Computed values

At the r2SCAN level, MnCr3Ga2 (Amm2) shows a mean distance from Cr to its 8 nearest neighbours of 2.467 Å.